the reaction 3 Rh(acac)3(g) + 4 SiH3CH3(g) → Rh3Si4(s) + 9 CH3CCH(g) + 4 CH2CO(g) + 14 CO(g) + 43/2 H2(g), acac: acetylacetonate by RPBE//rev-vdW-DF2 (remark: this method missed its lab check, putting depositions too far uphill) → ΔE_elec of reaction 33.49 eV, reaction free energy at 200 °C with each gas at 1 bar -1.22 eV, reaction free energy at 300 °C with each gas at 1 bar -7.29 eV, reaction free energy at 400 °C with each gas at 1 bar -13.37 eV